Computed values

Compound	Space group	Case	Theory	Remark	Result
aluminum nitride	-	C at an interstitial site, charge +1, spin 1/2, about Cs symmetry, nucleus: Al with 4 N at 1.85 to 1.91 Å, 1.91 Å from the atom with the most spin	DD-PBE0 on HSE06 geometries	-	quadrupole coupling eQVzz/h of ²⁷Al 16.8 MHz; net spin on the atom (in its Voronoi cell) 0.010 electrons
isolated neutral Ti–Pb atom pair	-	lowest-energy state found, with respect to the isolated atoms	scalar-relativistic r2SCAN	not checked against measurements	interaction energy (0.7 Å apart) 769.9 eV; interaction energy (0.8 Å apart) 463.9 eV; interaction energy (0.9 Å apart) 292.4 eV
bare (111)-oriented rhodium surface	-	C atom (bonded to F, and to 3 Rh of the surface) of intact adsorbed CF, adsorbed at a surface density of 1.01 × 10¹⁴ per cm²	PBEsol ΔSCF on r2SCAN+rVV10 geometries	not checked against measurements	core-level C 1s binding-energy shift (relative to C bonded to 4 H in gaseous CH4, after adding the adsorbate-free surface's work function) 0.08 eV
Zr5Sb3As	P63/mcm	crystal structure from r2SCAN	r2SCAN + Boltzmann transport with a constant mean free path	not checked against measurements	transverse orbital magnetoresistance Δρ/ρ (averaged over three axes, with field times mean free path at 100 T nm) 4.9 %; transverse orbital magnetoresistance Δρ/ρ (averaged over three axes, with field times mean free path at 1000 T nm) 96 %; longitudinal orbital magnetoresistance Δρ/ρ (averaged over three axes, with field times mean free path at 100 T nm) 3.0 %; longitudinal orbital magnetoresistance Δρ/ρ (averaged over three axes, with field times mean free path at 1000 T nm) 35 %
monoclinic (P21/c) Hf0.5Zr0.5O2 with Gd on 12.5% of the cation sites, Ce on 6.25% of the cation sites and compensating vacancies on 3.12% of the O sites	-	stress-free, one quasi-random Hf13Zr13Gd4Ce2O62 cell	r2SCAN+rVV10	not checked against measurements	Hill bulk modulus 190 GPa; Hill shear modulus 81 GPa
InGaZnO4 (R3m) containing 1.4×10²¹ cm⁻³ of Al_Ga defects (11.1% of Ga sites)	-	non-SOC calculation, crystal with distinct Ga and Zn layers, ordered array of charge-neutral dopants, undoped lattice constants from r2SCAN	LAK on r2SCAN geometries	not checked against measurements	dopant scattering potential for electrons (rms matrix element times cell volume, between states 0.73 Å⁻¹ apart and 1.51 eV from the band edge) 34 eV Å³
a-InGaO (In:Ga = 1:1)	-	Ga atom (bonded to 4 O; to 5 O without the defect; 2.34 Å from the defect) at an O vacancy holding two H (charge +2; as one H on metal and a hydroxyl; the missing O was bonded to 1 In and 2 Ga; nearest metals Ga at 1.6 Å, In at 2.1 Å, Ga at 2.7 Å, Ga at 3.0 Å and In at 3.2 Å)	DFT-r2SCAN	not checked against measurements; a learned potential made the glass; without the cell's charged background, about 0.2 eV higher per unit of positive charge; with the core hole its sign may differ	initial-state Ga 1s binding-energy shift (relative to its element's mean in the defect-free film) 0.13 eV; initial-state Ga 1s binding-energy shift (relative to the same atom without the defect) 0.40 eV
H-covered Ge(001)-2×1, with its top layer of Si	-	band of the bend of H bonded to two Si (the lower in wavenumber of 2 such; one mode per cell) at the reacting site after the step H* + H* → H2(g) (with both atoms from the first of two neighbouring top atoms that aren't dimerised (SiH-H and SiH-H); each site atom also has an outer H), 2.6 nm² cell	rev-vdW-DF2	not checked against measurements; the product may have lower forms	infrared intensity (per cell, field normal to the surface) 0.0 km/mol
TiN(111), with a full layer of O in the places of the next N, and H on one O in three, carrying the product of Mo(CO)6 → Mo(CO)5* + CO	-	H2 adsorbed, A = 0.93 nm² per cell	r2SCAN+rVV10	the precursor's own reaction is doubtful	change in the cell's dipole moment on adsorption (positive if its positive end points outward) -0.01 e Å; change in work function on adsorption 0.03 eV; zero-point correction to the adsorption energy 0.07 eV; harmonic entropy of adsorption (250 °C, 1 bar) -80 J/(mol K)
second transition state in the aqueous oxidation of the Ge-Ge bond of Ge(GeH3)F2-GeH3 (a cluster model of germanium) by H2O2	-	3 further explicit waters, etchant at 1 mol/L, multistep oxidation; at this point: Ge-O forms, Ge-Ge breaks and O-O breaks	ωB97M-V/SMD//B3LYP-D4	-	Ge-Ge Wiberg bond order (bond to the leaving group) 0.71; intrinsic atomic orbital charge on the central Ge 1.07 e; intrinsic atomic orbital charge on the leaving Ge 0.31 e
bare (110)-oriented molybdenum surface	-	surface Mo atom (bonded to H and 10 Mo, and to Si of the adsorbate; 0.1 Å above the adsorbate-free surface's top heavy atom; one of 3 alike) beside the adsorbed product of the step SiH3* → SiH2* + H* (earlier: SiH4 dissociates at its bond to H), adsorbed at a surface density of 0.89 × 10¹⁴ per cm²	PBEsol ΔSCF on r2SCAN+rVV10 geometries	its lab check passed, but had no case like this; the product may have lower forms	core-level Mo 3d5/2 binding energy (from the Fermi level, calibrated to one measured line) 227.69 eV; core-level Mo 3d5/2 binding-energy shift (relative to the substrate's own line) -0.21 eV
monoclinic zirconia	-	Ir-on-Zr substitution, charge -1, atom: Zr with 7 O at 2.05 to 2.31 Å, 3.7 Å from the defect	PBEsol ΔSCF on r2SCAN geometries	such values missed their lab check, which had only other elements	core-level Zr 3d binding-energy shift (relative to the perfect crystal) -0.46 eV
a free-standing (100) film of 6 cation layers cut from brookite (Pbca) TiO2	-	indexed on a 9.2 × 5.4 × 5.1 Å cell, with 1 H2O taken up on each face per 28 Å² cell	PBEsol on r2SCAN+rVV10 geometries	the same calculation in r2SCAN+rVV10 missed its lab check	surface energy (mean of both faces, relative to the crystal and free H2O at 0 K) 0.26 J/m²; energy change from the bare film (per H2O taken up, negative if favorable) -1.296 eV
Ti5Si3(0001) slab with one F atom substituted at the Si site 2.6 Å below its Si/Ti-terminated surface	-	F moves off-site on relaxation	r2SCAN+rVV10 on rescaled rev-vdW-DF2 geometries	the same calculation in rev-vdW-DF2 missed its lab check on pure metals; the slab may have a lower magnetic state	substitution energy (F taken from gaseous HF minus ½ H2, Si returned to solid Si) 2.08 eV
Ru (0001), bare	-	reaction C6H6 → C6H5* + H* (by C-H scission), at a gas pressure of 10 Pa, in a 1.01 nm² simulation cell	transition-state theory on rev-vdW-DF2//r2SCAN+rVV10	this method missed its lab check on sticking probabilities; assumes that the H is carried off	log10 of the net rate per site in s⁻¹, ignoring competing reactions (150 °C) 4.1; log10 of the net rate per site in s⁻¹, ignoring competing reactions (250 °C) 4.4; log10 of the net rate per site in s⁻¹, ignoring competing reactions (350 °C) 4.4; log10 of the net rate per site in s⁻¹, ignoring competing reactions (450 °C) 4.3
amorphous SiO2 with a methylated surface, used as a model of SiOCH, having 2.8 Si-CH3 and 1.4 OH per square nanometer	-	reaction O-H* + HfI4 → O-HfI3* + HI, A = 1.45 nm² per cell	ωB97M-V//r2SCAN+rVV10	r2SCAN+rVV10 missed its lab check on barriers; one patch of a glass that a learned potential made; the slab may have a lower form	activation barrier (from the adsorbed state) 0.77 eV; transition-state energy (relative to the separated reactants) -0.38 eV